DFT results

Q: What does vdW-DF3-opt2 give for Se$_{6}$TiZr$_{2}$ (P$\bar{3}$1m)?
A: The density of states within about 0.2 eV of the Fermi level is 0.169 states/eV per atom.

Q: What does PBEsol give for Co$_{2}$NiRh(110) (P4mm) (film 7.2 angstroms in thickness)?
A: The work function is 4.91 eV.

Task: estimate the r2SCAN+SOC result for HfN$_{6}$Ta$_{3}$ (P2$_{1}$/m).
Answer: density of states within about 0.4 eV of the Fermi level 0.218 states/eV per atom

Q: What does HSE06+D3(BJ) give for an atomically thin sheet of NiSe (R$\bar{3}$m) (1 monolayer)?
A: The computed band gap is 0.00 eV.